DFT results

MgHg3ZnTe5 (R3m) by PBEsol -> bulk modulus K 42 GPa
LiO8 (C2), biaxial ε∥ = -2.4%, (001) plane by PET-OMAD-S (machine-learned potential) -> cell volume per atom 10.3 Å³/atom
CsCdTlCl6 (P312), biaxial ε∥ = -1.5%, (0001) plane by MACE-MPA-0 (machine-learned potential) -> cell volume per atom 36.8 Å³/atom
Pb4ZnSe2Te3 (R3m) by GFN1-xTB (tight binding) (remark: without LO-TO splitting) -> ω_max(Γ) 179 cm⁻¹
NBrCl (P-1), +2.4% biaxial strain in the (100) plane by HSE06+D3 -> length of lattice vector a 4.095 Å, b lattice parameter 6.815 Å, c 7.345 Å, theoretical density 2.334 g/cc, mean NN distance 1.949 Å, shortest Cl–X distance (X in the first shell) 2.372 Å
Li2Ba2ZrS5 (C2/m), (001) biaxial strain, ε∥ = +1%, ε⊥ = 0 by PBEsol (remark: without LO-TO splitting) -> ω_max(Γ) 441 cm⁻¹
GeO2 (Pna21) by ωB97X -> calculated Eg (direct) 10.80 eV; vs measured: GeO2 (rutile, P42/mnm): band gap = 4.68 eV
NaBa2TaO5 (Immm) by r2SCAN+D3(BJ)-ATM (remark: doubtful: it includes the strain energy of another functional's geometry) -> formation energy -2.86 eV/atom
RbClF2 (R-3m) by PBEsol -> elastic stiffness coefficient c11 21.76 GPa, elastic stiffness coefficient c12 12.31 GPa, elastic stiffness coefficient c13 12.26 GPa, elastic stiffness coefficient c33 19.77 GPa, elastic stiffness coefficient c44 -1.14 GPa
LaIn2 (Imma) by HSE06 -> calculated energy band gap 0.00 eV
LaGaIn2O6 (R-3) by HSE06 -> calculated Eg (direct) 4.163 eV, Hill shear modulus 60.78 GPa, VRH Young's modulus 158.5 GPa, elastic stiffness coefficient c11 258.7 GPa, elastic stiffness coefficient c12 108.6 GPa, elastic stiffness coefficient c13 69.85 GPa
Mg4SSe3 (Pm-3m), -1.6% uniaxial strain along [110] by HSE06 -> calculated energy band gap 2.74 eV
In6Si5 (R-3c) by r2SCAN -> cell volume per atom 23.9 Å³/atom
gamma-Ni2SiO4, (110) biaxial strain, ε∥ = +1.6%, ε⊥ = 0 by HSE06 -> lowest optical phonon frequency at Γ (imaginary shown as negative) 154.2 cm⁻¹
Ta3ZrC4 (Pmmm) by r2SCAN -> formation energy -0.84 eV/atom
LaRu2Si2N (I4/mmm) by r2SCAN -> electronic DOS in a window of about ±0.2 eV centered on the Fermi energy 0.240 states/eV per atom, ħω_p (directional average) 2.696 eV, intraband plasma frequency ωp (E ∥ ab) 2.682 eV, Drude ħω_p (c-axis component) 2.723 eV, mean ρ0 × λ over crystal directions 33.48 10⁻¹⁶ Ω m², bulk resistivity × MFP, basal plane 30.86 10⁻¹⁶ Ω m²
VW3N4 (Amm2) by PBEsol -> Debye temperature derived from elastic moduli 611.0 K
Sr2Pt2Sn (Immm) by PBEsol -> cell volume per atom 24.4 Å³/atom
Hf3Fe2Ni (P4/mmm), +3% uniaxial deformation along [100] by BLYP -> cell volume per atom 16.4 Å³/atom
Cu3WAs2 (P-4m2) by r2SCAN -> theoretical density 9.890 g/cc, mean NN distance 2.471 Å, length of lattice vector a 3.810 Å, c 6.065 Å, ⟨dNN⟩ (W site, 12-fold coordination) 2.658 Å
Nb5AlC2 (P-6m2) by r2SCAN -> formation energy -0.47 eV/atom
Zn2Cd2Se2TeS (P1) by PBEsol -> bulk modulus K 57 GPa
CsK2In2I5 (C2/m) by N12 -> effective mass of electrons 0.61 mₑ
Al5PAs2Sb2 (R3m) by PET-MAD-S 1.6 (machine-learned potential) -> lowest optical phonon frequency at Γ (imaginary shown as negative) 42.08 cm⁻¹, mean phonon thermal conductivity κph at a temperature of 300 K 28.61 W/m-K, phonon thermal conductivity perpendicular to the c-axis at room temperature 34.26 W/m-K, mean κ_lat of the monoisotopic crystal at room temperature 28.94 W/m-K